Calculated properties

DFT (PBEsol) predicts that ordered In0.8Al0.2P (R3m, no. 160) ([0001] axis strained uniaxially by +1%) has a direction-averaged hole mass mh (harmonic mean) of 0.169 mₑ, a strain energy of 0.853 meV per atom and a σ (uniaxial, tension positive) of 1.139 GPa. DFT (PBEsol) gives ScInGaN3 (C2/m) a direction-averaged hole mass mh (harmonic mean) of 0.521 mₑ. r2SCAN+D3(BJ) predicts that ordered W0.75Mo0.25S2 (P-6m2, no. 187) has a direction-averaged hole mass mh (harmonic mean) of 0.687 mₑ. GLLB-SC predicts that HfGeSi2O8 (P3m1) has a direction-averaged hole mass mh (harmonic mean) of 2.645 mₑ.